First-principles data

According to MACE-MPA-0 (machine-learned potential), Rh3CuNi4 (P4/mmm) (on the lattice of Rh3CuAl4) (remark: without LO-TO splitting) has a top zone-centre optical mode of 180 cm-1.

At the HSE06 level, MnCo3Ga4 (P4/mmm) (+1% uniaxial strain along [001]) shows a volume of 13.0 Å³ per atom.

According to GGA-PBEsol, BiAlF6 (No. 148) has a K0 of 14 GPa.

At the HSE06 level, HfCdGa2 (No. 123) shows a D(E) averaged from about 0.2 eV below to about 0.2 eV above EF of 0.279 states/eV per atom, an average Fermi velocity of 8.213 10⁵ m/s, a VRH shear modulus G of 51.47 GPa, a Young's modulus E in the Hill approximation of 131.9 GPa, a C11 of 162.8 GPa and a C12 of 69.75 GPa.

At the GGA-PBEsol level, ordered Ga0.5Al0.5P0.25As0.75 (No. 42) (-0.75% biaxial strain parallel to (001)) (remark: doubtful) shows a relative permittivity εr (electronic contribution, averaged over directions) of 10.83 and a static refractive index n(0) averaged over directions of 3.291.

According to GGA-PBEsol, diamond cubic Sn ((001) in-plane biaxial strain of +2.4%, no out-of-plane cell relaxation) has a D(E) averaged from about 0.2 eV below to about 0.2 eV above EF of 0.096 states/eV per atom, a strain energy per atom of 9.377 meV/atom and a mean biaxial stress (tension positive) of 1.984 GPa.

At the HSE06 level, TaMo7 (No. 229) shows a calculated energy gap of 0.00 eV.

According to GGA-PBEsol, ScAgO2 (No. 194) ((0001) in-plane biaxial strain of +1%, no out-of-plane cell relaxation) has a hole conductivity effective mass (directional harmonic mean) of 1.697 mₑ, a strain energy per atom of 2.013 meV/atom and a mean biaxial stress (tension positive) of 2.698 GPa.